Computed values

| formula | space group | method | result |
|---|---|---|---|
| LiSr2AgO4 | #123 | hybrid DFT (HSE06) | volume 14 Å³ per atom |
| ordered TiTa0.5Nb0.5Co2Al2 | #8 | rSCAN | density of states within about 0.4 eV of the Fermi level 0.624 states/eV per atom |